## (20-21) NiCo4Ho surface [P-6m2]
r2SCAN meta-GGA results
surface energy: 2.12 J/m²

## (11-22) ZnS surface [P63mc]
r²SCAN+rVV10 results
surface energy: 0.79 J/m²

## (112) Y5Ge4 surface [Cmce]
r2SCAN meta-GGA results
surface energy: 1.23 J/m²

## Ti3Be2 [P4/mbm], (110) surface
r2SCAN meta-GGA results
surface energy: 2.26 J/m²

## Tl3GeTe3 [P-1], (203) surface
r²SCAN+rVV10 results
surface energy: 0.31 J/m²

## (10-12) Ru3Ta surface [P-6m2]
r2SCAN meta-GGA results
surface energy: 2.68 J/m²

## (110) BaB4Se7 surface [Pmn21]
r2SCAN meta-GGA results
surface energy: 0.39 J/m²

## Eu [Cmme], (011) surface
r²SCAN+rVV10 results
surface energy: 0.60 J/m²

## Cs10TaAsS8Cl4 [Imm2], (101) surface
r2SCAN meta-GGA results
surface energy: 0.14 J/m²

## (311) Tc2HfSb surface [Fm-3m], differently terminated
r²SCAN+rVV10 results
surface energy: 2.62 J/m²

## Sb2TeSe5 [Cmcm], (100) surface
r²SCAN+rVV10 results
surface energy: 0.16 J/m²

## Au3Ga(NO2)4(NO3)16 [P-1], (11-1) surface
r²SCAN+rVV10 results
surface energy: 0.26 J/m²

## Fe2TiAl [Fm-3m], (100) surface
r2SCAN meta-GGA results
surface energy: 1.99 J/m²

## (130) MnAsS3 surface [C2/m]
r²SCAN+rVV10 results
remark: perhaps lowered by a distortion
surface energy: 0.41 J/m²

## (114) Bi4Sr3 surface [Cmcm]
r2SCAN meta-GGA results
surface energy: 0.43 J/m²

## (001) W3Ge4 surface [I4/mmm]
r2SCAN meta-GGA results
surface energy: 1.59 J/m²

## (100) Bi2SeS5 surface [Cmcm]
r²SCAN+rVV10 results
remark: perhaps lowered by a distortion
surface energy: 0.20 J/m²

## LaPt3 [Pm-3m], (111) surface
r2SCAN meta-GGA results
surface energy: 1.30 J/m²

## (211) Mo24W7Ge surface [Fm-3m]
r2SCAN meta-GGA results
surface energy: 3.21 J/m²

## (001) AlHo3C3 surface [Pnma]
r²SCAN+D4 results
surface energy: 1.38 J/m²

## (103) Cu4RbS3 surface [P4/mmm]
r2SCAN meta-GGA results
remark: perhaps lowered by a distortion
surface energy: 0.32 J/m²

## (10-11) MnZnCa3O6 surface [R-3c]
r2SCAN meta-GGA results
surface energy: 1.32 J/m²

## (103) Zr2PbO2 surface [I4/mmm]
r2SCAN meta-GGA results
surface energy: 0.95 J/m²

## Mg7Sc16VO32 [P-43m], (100) surface
r2SCAN meta-GGA results
surface energy: 1.35 J/m²